formula & functional & remark & result \\
\hline
bimolecular gas-phase abstraction step SiCl$_3$ + NbI$_5$ → SiCl$_3$I + NbI$_4$ & PW6B95-D3(BJ)//ωB97X-D3(BJ) & the same calculation in ωB97M-V missed its lab check on transition metals' reaction enthalpies & reaction enthalpy at 298 K -163.6 kJ/mol \\
the gas-phase abstraction Al(CH3CH(CH3)O)(CH3)2 + NH2 → Al(CH3CH(CH2)O)(CH3)2 + NH3 & PW6B95-D3(BJ)//ωB97X-D3(BJ) & - & reaction enthalpy at 298 K -18.9 kJ/mol \\
vapor-phase ligand metathesis of GeH$_4$ with Al(C$_2$H$_5$)$_3$ giving GeH$_3$CH$_2$CH$_3$ and AlH(C$_2$H$_5$)$_2$ & ωB97M-V//ωB97X-D3(BJ) & not checked against measurements & reaction enthalpy at 298 K 9.1 kJ/mol; Gibbs energy of reaction at 100 °C and 1 bar -2.9 kJ/mol; Gibbs energy of reaction at 200 °C and 1 bar -6.8 kJ/mol; Gibbs energy of reaction at 300 °C and 1 bar -10.9 kJ/mol; Gibbs energy of reaction at 400 °C and 1 bar -15.0 kJ/mol \\
bimolecular gas-phase abstraction step CF$_3$ + AlH(CH$_3$)$_2$ → CHF$_3$ + Al(CH$_3$)$_2$ & ωB97M-V//ωB97X-D3(BJ) & - & reaction enthalpy at 298 K -81.7 kJ/mol; Gibbs energy of reaction at 100 °C and 1 bar -77.6 kJ/mol; Gibbs energy of reaction at 200 °C and 1 bar -76.4 kJ/mol; Gibbs energy of reaction at 300 °C and 1 bar -75.0 kJ/mol; Gibbs energy of reaction at 400 °C and 1 bar -73.6 kJ/mol \\